{"formula": "cubic Y2O3", "sg": "Ia-3", "case": "P migration by the interstitial mechanism, path: the lowest for long-range travel, charge -1", "xc": "r2SCAN", "remark": "a rival form or path lies close; not checked against measurements", "lowest principal component of the activation elastic dipole tensor, transition state minus the orientation average of the ground state (positive if the crystal expands) [eV]": -4.1, "middle eigenvalue of ΔP = P_saddle − ⟨P_ground state⟩, with ⟨ ⟩ the average over orientations (positive for lattice expansion) [eV]": 1.7, "maximum eigenvalue of the elastic dipole difference P_saddle − ⟨Pgs⟩, with ⟨ ⟩ the average over orientations (positive = expansive) [eV]": 13.5}
{"formula": "wurtzite beryllium monoxide", "sg": "No. 186", "case": "vacancy-assisted diffusion of substitutional Na on Be sites, path: the lowest for long-range travel within one plane, charge -3", "xc": "HSE06", "remark": "the pair may not be bound; not checked against measurements", "lowest principal component of the activation elastic dipole tensor, transition state minus the orientation average of the ground state (positive if the crystal expands) [eV]": -3.8, "middle eigenvalue of ΔP = P_saddle − ⟨P_ground state⟩, with ⟨ ⟩ the average over orientations (positive for lattice expansion) [eV]": 3.1, "maximum eigenvalue of the elastic dipole difference P_saddle − ⟨Pgs⟩, with ⟨ ⟩ the average over orientations (positive = expansive) [eV]": 9.5}
{"formula": "zinc-blende GaP", "sg": "F-43m", "case": "As migration by the vacancy mechanism, path: the lowest for long-range travel, on P's site, paired with a vacancy of P, charge +1", "xc": "HSE06", "remark": "not checked against measurements", "lowest principal component of the activation elastic dipole tensor, transition state minus the orientation average of the ground state (positive if the crystal expands) [eV]": -7.8, "middle eigenvalue of ΔP = P_saddle − ⟨P_ground state⟩, with ⟨ ⟩ the average over orientations (positive for lattice expansion) [eV]": -0.9, "maximum eigenvalue of the elastic dipole difference P_saddle − ⟨Pgs⟩, with ⟨ ⟩ the average over orientations (positive = expansive) [eV]": 16.0}